## As2BiLa4Sb (P2/m), ε_[100] = +1.2%, uniaxial
r²SCAN results
lattice constant a: 7.910 Å
lattice constant b: 4.502 Å
lattice constant c: 7.843 Å
density: 6.532 g/cm³
mean distance to the nearest neighbour: 3.166 Å
shortest distance from As to its first shell of neighbours: 3.121 Å